{"formula": "3C-SiC:Be (F-43m, [Be] = 3.0×10²¹ cm⁻³, 6.25% of Si sites)", "case": "periodically repeated neutral impurity with -43m point symmetry, at the pure host's r2SCAN lattice constants, SOC not included", "xc": "LAK on r2SCAN geometries", "remark": "not checked against measurements; another form is close in energy, and other methods may prefer it", "supercell magnetic moment per dopant atom [μB]": 0.35, "site-projected magnetic moment of Be [μB]": 0.02, "magnetic moment on the neighbours of Be [μB]": 0.13}
{"formula": "amorphous indium gallium zinc oxide with an atomic ratio of In:Ga:Zn = 1:2:1", "case": "Ga atom (bonded to 5 O; 3.12 Å from the defect) at interstitial H (charge +1; as a hydroxyl; nearest metals Ga at 2.4 Å, Ga at 2.4 Å, Zn at 2.6 Å, Zn at 2.7 Å and In at 2.8 Å)", "xc": "r²SCAN", "remark": "such values missed their lab check; a learned potential made the glass; the sign means little, as η is near 1", "C_Q (e²qQ/h) of ⁷¹Ga [MHz]": 9.2, "asymmetry parameter η of the electric field gradient tensor": 0.91}
{"formula": "a-GaF₃", "case": "ligand transfer F* + SiCl2(CH3)2 → Cl* + SiFCl(CH3)2, which hands Cl to a top Ga atom (originally bonded to 5 F), surface area of 1.39 nm² per cell", "xc": "HSE06-D3(BJ)//r2SCAN+rVV10", "remark": "not checked against measurements; one site of one small amorphous model", "energy of the most stable bound configuration located relative to reactants at infinite separation [eV]": -1.41, "ΔE_r from the lowest-energy bound state found to the separated products [eV]": 0.59}
{"formula": "bare hexagonal-structure La₂O₃(0001) slab", "case": "band of the rock of CH3 bonded to Si (mixed with the antisymmetric Si-C stretch of CH3 bonded to Si; the lower in wavenumber of 2 such; 2 modes per cell) at the reacting site after the step SiMe3(NMe2) → SiMe3* + NMe2*, in-plane cell area of 1.2 nm²", "xc": "r2SCAN+rVV10", "remark": "such values missed their lab check in r2SCAN+rVV10; the product may have lower forms", "intensity-weighted harmonic frequency ΣI_iω_i/ΣI_i [cm⁻¹]": 751, "harmonic wavenumber after deuteration (H → D) [cm⁻¹]": 619}
{"formula": "monoclinic ZrO2", "sg": "P21/c", "case": "Al on Zr's site next to Si on Zr's site, charge 0, spin 1/2, about C1 symmetry, nucleus: Zr with 7 O at 2.07 to 2.22 Å, 2.22 Å from the atom with the most spin", "xc": "HSE06", "remark": "a lower, rearranged state exists; the isotropic part is numerically unsure by about 3 MHz; the isotropic part lacks core polarization", "isotropic ⁹¹Zr HFCC [MHz]": 11.4}
{"formula": "amorphous In-Zn mixed oxide with a molar In-to-Zn ratio of 1:5", "case": "Zn atom (bonded to 4 O; 3.38 Å from the defect) at an O vacancy (charge +2; the missing O was bonded to 4 Zn; nearest metals Zn at 1.9 Å, Zn at 1.9 Å, Zn at 2.1 Å, Zn at 2.3 Å and Zn at 3.4 Å)", "xc": "r²SCAN", "remark": "not checked against measurements; a learned potential made the glass; includes a lasting rearrangement of the glass; without the cell's charged background, about 0.2 eV higher per unit of positive charge; with the core hole its sign may differ", "initial-state zinc 1s core-electron binding energy minus its mean value in the film without defects [eV]": 0.07, "ΔE_B(Zn 1s, initial state) with respect to the same site in the defect-free cell [eV]": 0.05}
{"formula": "interstitial-type Si defect near the boundary of a SiO₂ layer on Si₃N₄", "case": "a-Si₃N₄, 2.4 Å from interface 1, neighbours 2 N + 1 O + 1 Si at q = +2, 2 N + 1 Si at q = -2", "xc": "TASK", "remark": "one site in one model; shallow levels aren't counted; includes a wider rearrangement of the stack; the defect moves or rebonds away from this site; its depth differs with its charge", "lowest-formation-energy charge state with the Fermi level at the valence band edge of amorphous Si₃N₄ [e]": 2, "thermodynamically stable charge state for E_F at the a-Si₃N₄ CBM [e]": -2}
{"formula": "the first transition state in the aqueous cleavage of the Si-O bond of Si(OH)F2-OSiH3 (a cluster model of SiO2) by OH⁻", "case": "6 further explicit waters, etchant at 1 mol/L, associative path; at this point: Si-O forms", "xc": "ωB97M-V/SMD//B3LYP-D4", "Wiberg bond order (WBO) of the silicon–oxygen bond to the leaving group": 0.68, "charge of the central Si in Knizia's intrinsic atomic orbital scheme [e]": 1.93, "leaving-oxygen IAO charge [e]": -1.02, "forming-bond Si–O Wiberg index": 0.26}
{"formula": "rutile O₂Ti", "case": "H–Ga defect pair (Hᵢ–Ga_Ti), charge 0, atom: Ga with 6 O at 1.94 to 2.03 Å, part of the defect", "xc": "r²SCAN", "Ga Bader charge q (ground state) [e]": 2.03}
{"formula": "zinc substituting for hafnium near the interface of amorphous HfO₂ on amorphous InGaZn₄O₇", "case": "layer: amorphous HfO₂, distance from interface 2: 1.1 Å, bonded atoms: 6 O", "xc": "HISS", "remark": "one site in one model; involves a charge at which the stack's own anions bond to each other; not converged with the cell's size; the same calculation in HSE06 missed its lab check", "defect level (0/-2) above E_V of a-InGaZn₄O₇ [eV]": 1.80}
{"formula": "amorphous InGaZnO₄ surface model (OH coverage = 6.9 nm⁻²)", "case": "band of the bend of OH bonded to Ga and In (the 2nd highest in wavenumber of 4 such; one mode per cell) at the reacting site after the step O-H* + O-WF5* → (O)2WF4* + HF (earlier: WF6 binds at O-H and loses F as HF), in-plane cell area of 1.2 nm²", "xc": "PBEsol", "remark": "not checked against measurements; one small patch, and a learned potential made the glass; the product may have lower forms; rough, from few k-points", "infrared intensity per cell, sum of the two in-plane polarizations [km/mol]": 100}
{"formula": "CH₂CH₂OH adsorbate on Mo(110) precovered with ethylcyclopentadienyl at an areal density of 2.3 nm⁻²", "case": "in-plane cell area 1.75 nm²", "xc": "RPBE//rev-vdW-DF2", "remark": "the same calculation in rev-vdW-DF2 missed its lab check on clean surfaces; the clean surface was searched harder than the layer; the clean surface's cell may differ in width", "ΔE_ads relative to the clean surface (positive = weaker adsorption) [eV]": 1.44}
{"formula": "bare β-Si3N4(0001)", "case": "C atom (in CH3; bonded to 3 H, and to Si of the surface) of the adsorbed product of the step AlMe2(OiPr) → AlMe(OiPr)* + Me*, coverage 0.67 per nm²", "xc": "HSE06 ΔSCF on r2SCAN+rVV10 geometries", "remark": "its lab check passed, but had no case like this; the surface is metastable, as it has a lower form; the product may have lower forms", "BE(C 1s) relative to E_vac of the surface prior to adsorption (single-line experimental calibration) [eV]": 288.98}
{"formula": "the fifth intermediate in the aqueous cleavage of the Si-N bond of Si(NH2)2-NH in the ring Si(NH2)2NH(SiH2NH)3 (a cluster model of silicon nitride) by water (helped by H3PO4)", "case": "3 further explicit waters, etchant at 1 mol/L, associative path; at this point: adduct", "xc": "B3LYP-D4/C-PCM", "Si(central)–N(leaving) bond length [angstrom]": 1.754, "Si–O bond distance (new bond) [angstrom]": 1.661, "angle of the new bond relative to the bond to the leaving group [°]": 118}
{"formula": "adsorbed CH₃CH₂OH → adsorbed CH₃CH₂O + adsorbed H on Ir(111) bearing 2.5 Me-amd ligands per nm²", "case": "1.61 nm² cell, Me-amd: N,N'-dimethylacetamidinate", "xc": "rev-vdW-DF2", "remark": "this method missed its lab check on clean surfaces' barriers; it binds differently on the clean surface; the clean surface's cell may differ in width", "transition-state destabilization relative to the clean surface, both energies referenced to the gas (positive = less stable) [eV]": -0.05}
{"formula": "bixbyite In2O3", "sg": "Ia-3", "case": "Hf on In's site next to Zn on In's site, charge 0, on the In site with 6 O at 2.13 to 2.23 Å and the In site with 6 O at 2.18 Å", "xc": "r²SCAN", "remark": "such values missed their lab check", "initial-state O 1s core-level shift ΔE_B with respect to the perfect crystal for the atom at 3.5 Å from the defect centre [eV]": -0.33, "initial-state O 1s core-level shift ΔE_B with respect to the perfect crystal for the atom at 3.6 Å from the defect centre [eV]": -0.33, "initial-state O 1s core-level shift ΔE_B with respect to the perfect crystal for the atom at 3.7 Å from the defect centre [eV]": 0.05}